Q: What does DFT (r2SCAN) give for the IrFe2 (001) surface in C2/m, monoclinic (5.8 Å film)?
A: The mean distance to the nearest neighbour is 2.498 Å, the distance between the film's outermost nuclei is 4.354 Å and the shortest distance between two atoms is 2.479 Å.

Task: estimate the HSE06+D3 result for a freestanding sheet of Y2GeCl2 in R-3m, rhombohedral (1 layer).
Answer: mean distance to the nearest neighbour 2.822 Å, height between the outermost atoms 6.338 Å and lattice constant a 4.062 Å

Task: estimate the DFT (r2SCAN) result for the ordered W0.5Mo0.5AlN2 (11-20) surface in P3m1, trigonal (7.5 Å film).
Answer: mean distance to the nearest neighbour 1.880 Å, distance between the film's outermost nuclei 6.341 Å and shortest distance between two atoms 1.775 Å

Q: What does DFT (r2SCAN) give for the (10-10) surface of iron tetraboride (FeB4) in P63/mmc, hexagonal (7.4 Å film)?
A: The mean distance to the nearest neighbour is 1.761 Å, the distance between the film's outermost nuclei is 5.728 Å and the shortest distance between two atoms is 1.668 Å.

Task: estimate the DFT (r2SCAN) result for the (110) surface of CaMgY2 in P4/mmm (10.6 Å film).
Answer: mean distance to the nearest neighbour 3.344 Å, distance between the film's outermost nuclei 8.223 Å and shortest distance between two atoms 3.193 Å

Task: estimate the DFT (r2SCAN) result for the (110) surface of Ag9Cu in P4/m (13.5 Å film).
Answer: mean distance to the nearest neighbour 2.788 Å, distance between the film's outermost nuclei 12.57 Å and shortest distance between two atoms 2.716 Å

Task: estimate the DFT (r2SCAN) result for the Heusler AlNi2V (110) surface (10.1 Å film).
Answer: mean distance to the nearest neighbour 2.415 Å, distance between the film's outermost nuclei 8.278 Å and shortest distance between two atoms 2.367 Å

Q: What does DFT (r2SCAN) give for the AlIn2N3 (11-20) surface in P-3m1, trigonal (9.4 Å film)?
A: The mean distance to the nearest neighbour is 2.088 Å, the distance between the film's outermost nuclei is 8.141 Å and the shortest distance between two atoms is 1.893 Å.

Q: What does rev-vdW-DF2 give for a freestanding sheet of GaAuBrI3 in P1, triclinic (1 layer)?
A: The mean distance to the nearest neighbour is 2.520 Å, the height between the outermost atoms is 3.828 Å, the lattice constant a is 5.979 Å and the lattice constant b is 7.303 Å.

Q: What does DFT (r2SCAN) give for the (101) surface of Ti5CrRh4 in P4/mmm (11.7 Å film) (remark: doubtful)?
A: The mean distance to the nearest neighbour is 2.567 Å, the distance between the film's outermost nuclei is 11.60 Å and the shortest distance between two atoms is 2.484 Å.

Q: What does DFT (r2SCAN) give for the Cr2W (10-10) surface in P63/mmc, hexagonal (12.4 Å film)?
A: The mean distance to the nearest neighbour is 2.393 Å, the distance between the film's outermost nuclei is 11.21 Å and the shortest distance between two atoms is 2.014 Å.

Task: estimate the DFT (r2SCAN) result for the Nb2Zr2C3 (11-20) surface in R-3m, rhombohedral (8.0 Å film).
Answer: mean distance to the nearest neighbour 2.142 Å, distance between the film's outermost nuclei 6.696 Å and shortest distance between two atoms 2.056 Å

Q: What does DFT (r2SCAN) give for the (101) surface of La6Sn3O2 in I4/mmm (14.3 Å film)?
A: The mean distance to the nearest neighbour is 2.697 Å, the distance between the film's outermost nuclei is 13.62 Å and the shortest distance between two atoms is 2.382 Å.

Task: estimate the DFT (r2SCAN) result for the InZrTe (100) surface in I4/mmm, tetragonal (8.0 Å film).
Answer: mean distance to the nearest neighbour 2.965 Å, distance between the film's outermost nuclei 8.400 Å and shortest distance between two atoms 2.875 Å

Q: What does DFT (r2SCAN) give for the AgCo (10-10) surface in P-3m1, trigonal (4.7 Å film)?
A: The mean distance to the nearest neighbour is 2.513 Å, the distance between the film's outermost nuclei is 2.925 Å and the shortest distance between two atoms is 2.323 Å.

Q: What does DFT (PBEsol) give for the Ni2DyGe2 (100) surface in I4/mmm, tetragonal (8.1 Å film)?
A: The mean distance to the nearest neighbour is 2.424 Å, the distance between the film's outermost nuclei is 6.565 Å and the shortest distance between two atoms is 2.291 Å.